Simulation summary

formula; space group; system; method; remark; static dielectric constant κ; observed
zinc oxide; P42/mnm; +2% biaxial strain in the (001) plane; DFT-PBEsol; doubtful; 10.4; unstrained ZnO (P63mc): static permittivity = 9 (300 K, bulk material)